Simulation summary

Crystal & Symmetry & Case & Method & Remark & Net spin on all the In atoms [electrons] & Net spin on all the O atoms [electrons] \\
\hline
bixbyite In2O3 & Ia-3 & interstitial O, charge -1, spin 1/2, about C1 symmetry & DD-PBE0 on HSE06 geometries & this charge is never the stable one & -0.01 & 1.01 \\